Simulation summary

[transition-state theory on rev-vdW-DF2//r2SCAN+rVV10] bare W(110), Mo(CO)6 adsorbed on a full inhibitor layer of 2,2,6,6-tetramethyl-3,5-heptanedione (enol) (bound by Hthd → C11H19O2* + ½ H2; 1.3 per nm²), less one molecule per cell,, 1.48 nm² cell, gas at 10 Pa (remark: not checked against measurements; the adsorbed molecule has taken so much charge that it has all but reacted; with estimated vibrations): log₁₀ of the equilibrium fractional surface coverage of the undissociated molecule at 250 °C, reactions excluded = 0.0
[transition-state theory on HSE06-D3(BJ)//r2SCAN+rVV10] amorphous SiO2 with 4.1 OH per nm², HfCl4 adsorbed on a full inhibitor layer of butyl(dimethylamino)dimethylsilane (bound by SiMe2(nBu)(NMe2) + H* → SiC6H15* + C2H7N; 2.1 per nm²), 1.45 nm² cell, gas at 10 Pa (remark: not checked against measurements; one patch of a glass that a learned potential made; the slab has a lower form; with estimated vibrations): log₁₀ of the equilibrium fractional surface coverage of the undissociated molecule at 250 °C, reactions excluded = -4.2
[transition-state theory on ωB97M-V//r2SCAN+rVV10] amorphous Si3N4 with 4.3 NH2 and 4.3 NH per nm², HfCl4 adsorbed on a full inhibitor layer of HCOOH (bound by HCOOH + NH2* → CHO2* + NH3; 4.3 per nm²), 1.16 nm² cell, gas at 10 Pa (remark: not checked against measurements; one patch of a glass that a learned potential made; the slab has a lower form; with estimated vibrations): log₁₀ of the equilibrium fractional surface coverage of the undissociated molecule at 250 °C, reactions excluded = 0.0
[transition-state theory on r2SCAN+rVV10] TiN (100), bare, bis(cyclopentadienyl)ruthenium adsorbed on a full inhibitor layer of acetylacetone (enol) (bound by Hacac → C5H7O2* + ½ H2; 3.4 per nm²), less one molecule per cell,, in-plane cell area 1.78 nm², pressure of the gas 10 Pa (remark: not checked against measurements; with estimated vibrations): log₁₀ of the equilibrium fractional surface coverage of the undissociated molecule at 250 °C, reactions excluded = -7.8
[transition-state theory on optB88-vdW//r2SCAN+rVV10] pristine Cu(111), tricarbonyl(trimethylenemethane)ruthenium adsorbed on a full inhibitor layer of pyridine (bound by pyridine → C5H4N* + ½ H2; 4.7 per nm²), less one molecule per cell,, in-plane cell area 1.48 nm², pressure of the gas 10 Pa (remark: not checked against measurements; with estimated vibrations): log₁₀ of the equilibrium fractional surface coverage of the undissociated molecule at 250 °C, reactions excluded = -7.3
[transition-state theory on r2SCAN+rVV10] amorphous HfO2 with 6.7 OH per nm², dimethylbis(methylcyclopentadienyl)hafnium adsorbed, 1.19 nm² cell, gas at 10 Pa (remark: not checked against measurements; crowded by its periodic images; one patch of a glass that a learned potential made): log₁₀ of the equilibrium fractional surface coverage of the undissociated molecule at 250 °C, reactions excluded = -1.5
[transition-state theory on optB88-vdW//r2SCAN+rVV10] bare Ru(0001), MoO2Br2 adsorbed, 1.01 nm² cell, gas at 10 Pa (remark: not checked against measurements; the adsorbed molecule has a nearly broken bond): log₁₀ of the equilibrium fractional surface coverage of the undissociated molecule at 250 °C, reactions excluded = 0.0
[transition-state theory on rev-vdW-DF2//r2SCAN+rVV10] pristine Mo(110), diethyl sulfide adsorbed, in-plane cell area 1.12 nm², pressure of the gas 10 Pa (remark: this method missed its lab check on desorption): log₁₀ of the equilibrium fractional surface coverage of the undissociated molecule at 250 °C, reactions excluded = 0.0